First-principles data

Crystal, Symmetry, Case, Method, Remark, Smallest-magnitude principal value of the ⁹¹Zr hyperfine tensor [MHz], ⁹¹Zr hyperfine interaction tensor eigenvalue of second-largest magnitude [MHz], A(⁹¹Zr) principal value (largest in magnitude) [MHz]
HfZrO4, No. 7, "(N(O) + V(O)) complex, polar orthorhombic phase, Hf and Zr in alternate (001) planes, charge 0, spin 1/2, on the O site with 1 Hf and 2 Zr at a mean 2.11 Å and the O site with 2 Hf and 2 Zr at a mean 2.19 Å, about C1 symmetry, nucleus: Zr with 5 O at 2.04 to 2.26 Å and 1 N at 2.07 Å, 3.93 Å from the atom with the most spin", HSE06, the isotropic part is numerically unsure by about 3 MHz; the isotropic part lacks core polarization, -7.23, -10.3, -28.3
m-ZrO2, -, "(V(O) + V(Zr)) complex, charge -1, spin 1/2, on the O site with 3 Zr at a mean 2.09 Å, about C1 symmetry, nucleus: Zr with 7 O at 2.02 to 2.29 Å, 2.15 Å from the atom with the most spin", HSE06, this charge is never the stable one; the isotropic part is numerically unsure by about 3 MHz; the isotropic part lacks core polarization, 11.5, 12.6, 14.5
alpha-quartz SiO2, P3221, "Zr on Si's site next to a vacancy of Si, charge -1, spin 1/2, about C1 symmetry, nucleus: Zr with 6 O at 1.96 to 2.42 Å, part of the defect, 2.42 Å from the atom with the most spin", HSE06, the isotropic part is numerically unsure by about 3 MHz; the isotropic part lacks core polarization, 3.29, 3.54, 4.35
zircon-type ZrSiO4, -, "V(Zr), charge -3, spin 1/2, about Cs symmetry, nucleus: Zr with 8 O at 2.13 to 2.28 Å, 4.59 Å from the atom with the most spin", HSE06, this charge is never the stable one; the state is in doubt; the isotropic part is numerically unsure by about 3 MHz; the isotropic part lacks core polarization, 0.85, 0.90, 0.95